Simulation summary

rev-vdW-DF2 predicts that AlBP2 (C2/m) has an average distance from the P site to the atoms in its nearest-neighbour shell of 1.999 angstrom.